Calculated properties

PET-OMat-S (machine-learned potential) run on Pt3Sn2Pb (space group R32) finished: minimum optical phonon frequency ω_min at the Γ point (imaginary modes negative) = 46.76 cm^-1
PBEsol run on Al6NP2As3 (space group P3m1) finished: formation energy per atom = -0.45 eV atom⁻¹
PBEsol run on InGa4AsP4 (space group R3m) finished: me* = 0.10 m_0
r²SCAN+D3(BJ)-ATM run on Al2SnSe (space group I-42d), +3% biaxial strain in the (110) plane finished: average volume per atom = 27.8 Å³ per atom
LDA run on Ir2Si3 (space group P6_3/mmc) finished: density of states within about 0.2 eV of the Fermi energy = 0.301 states/eV per atom
HSE06 run on tetragonal silicon disulfide, +0.5% uniaxial strain along [100] finished: computed bandgap energy = 4.23 eV
HSE06 run on Cs2GeF2Cl4 (space group I4/mmm), +2% biaxial strain in the (001) plane finished: computed direct band gap = 4.687 eV
PET-OMat-S (machine-learned potential) run on RbHS (space group R3m), at 3 GPa finished: enthalpy difference with respect to the Cmcm structure = 6.340 meV atom⁻¹
r2SCAN run on Mg2ZnO3 (space group I4/mmm), +1.6% uniaxial strain along [001], other dimensions held finished: computed direct band gap = 4.038 eV
r2SCAN run on CrCo3 (space group Pm-3m) finished: density = 9.314 g/cm³, mean distance to the closest neighbouring atom = 2.434 Å, unit cell dimension a = 3.442 Å, mean distance between the cobalt site and the 12 closest atoms = 2.434 Å
PBEsol run on chalcopyrite magnesium silicon arsenide, +1.6% biaxial strain in the (100) plane finished: average volume per atom = 23.7 Å³ per atom
HSE06 run on BaCaZn (space group I4mm) finished: density of states within about 0.2 eV of the Fermi energy = 0.840 states/eV per atom, average electron speed at the Fermi level = 3.667 10⁵ m/s